Computed values

r2SCAN meta-GGA run on Hf₃Zr₂WN₆ (P3m1) finished: atomic volume = 11.5 Å³ per atom
DFT (PBEsol) run on CuBi₂F₈ (C2/m) finished: atomic volume = 13.8 Å³ per atom
DFT (PBEsol) run on Mn₅Co₆Si (Immm), (001)-plane biaxial strain: +1.5% finished: atomic volume = 11.2 Å³ per atom
r2SCAN+SOC run on IrRu (P-3m1) finished: atomic volume = 13.9 Å³ per atom
BEEF-vdW run on Au₂Ag₆Bi (Immm) finished: atomic volume = 20.1 Å³ per atom
PET-OMat-S (machine-learned potential) run on Ti2CoRuSi2 (R3m) finished: atomic volume = 15.6 Å³ per atom
r2SCAN+D3(BJ) run on ordered GaTe₀.₅Se₀.₅ (P6₃mc), (0001)-plane biaxial strain: +1.6% finished: atomic volume = 28.1 Å³ per atom
r2SCAN meta-GGA run on HfTaGe (P4/nmm), at 7.5 GPa finished: atomic volume = 17.5 Å³ per atom
r2SCAN meta-GGA run on MgZnHg₄S₂Se₄ (Cm) finished: atomic volume = 26.5 Å³ per atom
DFT (PBEsol) run on Sc₂NiC₄ (Ibam) finished: atomic volume = 10.9 Å³ per atom
HSE06 hybrid DFT run on RbKMg₂BiSb (Aem2) finished: atomic volume = 34.1 Å³ per atom
DFT (PBEsol) run on Mg₂Ni₂Si₃ (C2/m) finished: atomic volume = 13.9 Å³ per atom